First-principles data

formula, symmetry, case, functional, work function [eV]
BaCrS3 (barium chromium sulfide), "P6_3/mmc, hexagonal", "(10-10) facet, 5.7 Å thick film", PBEsol+SOC, 4.01
Au3Zn, P-6m2, "(11-20) surface, 5.8 Å film", r2SCAN, 4.77
AgZn4 intermetallic, "C2/m, monoclinic", "(001) facet, 11.0 Å thick film", r2SCAN+SOC, 4.16
MnCu2Al Heusler alloy (110) surface, -, 6.2 Å thick film, r2SCAN, 4.57